Computed values

amorphous InGaZnO4, O atom (bonded to 2 In, 1 Ga and 1 Zn; 3.59 Å from the defect) at an O vacancy (charge 0; the missing O was bonded to 3 In and 1 Zn; nearest metals In at 1.5 Å, In at 2.0 Å, In at 2.4 Å, Zn at 2.5 Å and Zn at 3.1 Å) by r²SCAN (remark: such values missed their lab check; a learned potential made the glass) => ¹⁷O QCC (C_Q) -3.01 MHz, quadrupole asymmetry parameter η 0.32